DD-PBE0 on HSE06 geometries run on Si, interstitial niobium, charge +1, spin 1, about C3v symmetry, nucleus: Si with 4 Si at 2.33 to 2.36 Å, 4.82 Å from the atom with the most spin, mean of 3 alike (remark: sensitive to the k-mesh; the isotropic part lacks core polarization) finished: ²⁹Si a_iso = -13.7 MHz, b(²⁹Si) (A∥ = a + 2b) = -1.89 MHz